Calculated properties

GaEt3 adsorbed on Mo(110), with half a layer of O in threefold hollows (2×1), molecular adsorption, coverage 0.89 nm⁻² by rev-vdW-DF2 (remark: not checked against measurements; at best metastable, as a reacted form is lower in r2SCAN+rVV10) → adsorption energy, negative when adsorption is favourable -1.06 eV
C2H5 adsorbed on the α-cristobalite SiO2 (101) surface (4.9 single silanols nm⁻²), molecular adsorption, coverage 0.61 nm⁻² by HSE06-D3//r²SCAN+rVV10 (remark: the same calculation in r2SCAN+rVV10 missed its lab check) → adsorption energy, negative when adsorption is favourable -0.40 eV
RuCp2 adsorbate on the bare Cu(111) surface, molecular adsorption, coverage 1.14 nm⁻² by RPA@PBEsol//r²SCAN+rVV10 (remark: not checked against measurements) → adsorption energy, negative when adsorption is favourable -0.49 eV
Ge2H6 adsorbed on the hydroxylated (0001) surface of α-Al2O3, with 15.3 bridging OH groups per nm², molecular adsorption, coverage 0.73 nm⁻² by rev-vdW-DF2//r²SCAN+rVV10 (remark: not checked against measurements) → adsorption energy, negative when adsorption is favourable -0.36 eV
H2S on fluorinated anatase-phase TiO2(101) with terminal and bridging F densities of 5.2 and 5.2 nm⁻², molecular adsorption, coverage 0.86 nm⁻² by HSE06-D3//r²SCAN+rVV10 (remark: not checked against measurements; the gap nearly closes, so it's sensitive to the cell and method) → adsorption energy, negative when adsorption is favourable -0.28 eV
ring-closed CH(SiH3)CHCHCHCH adsorbed on the silicon-terminated (10-12) face of TaSi2 by RPBE//rev-vdW-DF2 (remark: the same calculation in rev-vdW-DF2 missed its lab check; an adsorbed state has a lower form, perhaps behind a barrier; some starts fell apart, so it may be short-lived) → surface binding energy of the adsorbate, E_b (negative if bound) 0.08 eV, reaction energy to form it from the gases SiH4, CH4 and H2 6.75 eV
CH3CHNCH3 adsorbed on Al-terminated RuAl(100) by r²SCAN+rVV10//rev-vdW-DF2 (remark: the same calculation in rev-vdW-DF2 missed its lab check) → surface binding energy of the adsorbate, E_b (negative if bound) -1.33 eV, reaction energy to form it from the gases CH4, NH3 and H2 2.57 eV
SiCl4 on β-Si3N4(0001) with 6.0 F and 6.0 NH per nm², molecular adsorption, coverage 0.67 nm⁻² by RPBE-D3//r²SCAN+rVV10 (remark: not checked against measurements) → adsorption energy, negative when adsorption is favourable -0.35 eV
ZnEt2 adsorbed on bare monoclinic HfO2(-111), molecular adsorption, coverage 0.76 nm⁻² by RPBE-D3//r²SCAN+rVV10 (remark: not checked against measurements) → adsorption energy, negative when adsorption is favourable -0.93 eV
C2H2 on (2×1) Si0.5Ge0.5(100) with the dimer dangling bonds saturated by hydrogen, one H per dimer atom, molecular adsorption, coverage 0.82 nm⁻² by RPBE-D3//r²SCAN+rVV10 (remark: not checked against measurements; one random arrangement of the alloy; at best metastable, as a reacted form is lower in r2SCAN+rVV10) → adsorption energy, negative when adsorption is favourable -0.15 eV
CH3Cl/Ru(0001) by optB88-vdW//rev-vdW-DF2 (remark: the same calculation in rev-vdW-DF2 missed its lab check) → surface binding energy of the adsorbate, E_b (negative if bound) -0.68 eV, reaction energy to form it from the gases CH4, HCl and H2 0.15 eV
CpH adsorbed on Ru/Si-terminated CsCl-type RuSi(110) by rev-vdW-DF2 (remark: this method missed its lab check) → surface binding energy of the adsorbate, E_b (negative if bound) -1.41 eV, formation energy (reference species: CH4(g), H2(g)) 4.59 eV